Simulation summary

Within DD-r2SCAN, the nitrogen-lanthanum pair (N$_{\mathrm{O}}$–La$_{\mathrm{Hf}}$) in ferroelectric orthorhombic HfO$_{2}$ (in its lowest form at each charge) (remark: not checked against measurements) is found to have a relaxation volume for q = +2, E$_{F}$ at the VBM of 15.3 Å³, a trace of the relaxation volume tensor for q = +2, E$_{F}$ at the CBM of 19.0 Å³, a biaxial strain coefficient of the formation energy ((001) plane, tensile strain positive) in charge state +2, Fermi energy at the valence-band maximum of -214 meV/% and a first derivative of the defect formation energy with respect to tensile strain, [100] uniaxial stress, q = +2, Fermi level pinned at the top of the valence band of -125 meV/%.
the vapour-phase ligand metathesis PtH(CH$_{3}$)(1,5-C8H12) + AlH$_{3}$ → PtH$_{2}$(1,5-C8H12) + AlH$_{2}$(CH$_{3}$) (cod: 1,5-cyclooctadiene) was studied in transition-state theory with Eckart tunneling on r2SCAN-D4//ωB97X-D3(BJ) (remark: not checked against measurements; in ωB97M-V at 300 °C it's limited by collisions, so only an upper bound; one step's saddle wasn't found in DFT; overstated, as the saddle lies below the reactants), where its log10 k$_{HPL}$ at 100 °C (k in cm³/molecule/s) equals -9.4, its log10 k$_{HPL}$ at 200 °C (k in cm³/molecule/s) equals -9.3, its log10 k$_{HPL}$ at 300 °C (k in cm³/molecule/s) equals -9.4 and its log10 k$_{HPL}$ at 400 °C (k in cm³/molecule/s) equals -9.7.
Within PBE0-D3(BJ)//ωB97X-D3(BJ), an intermediate in the insertion reaction HfCl$_{4}$ + SiHCl → Hf(SiHCl$_{2}$)Cl$_{3}$ in the gas phase (singlet, with both the old and the new bonds, off the path) (remark: not checked against measurements) is found to have an enthalpy change from the free reactants at 298 K of -108.6 kJ/mol.
The reaction O-Mo(NtBu)2(NMe2)* + H2O → O-Mo(NtBu)(NHtBu)(NMe2)(OH)* (addition across a double bond; following O-H* + Mo(NtBu)2(NMe2)2 → O-Mo(NtBu)2(NMe2)* + HNMe2; the grafted Mo is bonded to one O of the surface) on α-cristobalite SiO$_{2}$(101) with 4.9 Q3 silanols (single Si-OH) per nm² (1.63 nm² cell) was studied in transition-state theory on rev-vdW-DF2//r2SCAN+rVV10 (remark: not checked against measurements), where its log10 r (r in s⁻¹ per free site), from the gas phase at 1 Torr and 100 °C equals 4.0, its log10 r (r in s⁻¹ per free site), from the gas phase at 1 Torr and 200 °C equals 3.5, its log10 r (r in s⁻¹ per free site), from the gas phase at 1 Torr and 300 °C equals 3.2, its log10 r (r in s⁻¹ per free site), from the gas phase at 1 Torr and 400 °C equals 3.0, its log10[k(100 °C)/s⁻¹], starting from the adsorbed state equals 6.6 and its log10[k(200 °C)/s⁻¹], starting from the adsorbed state equals 7.9.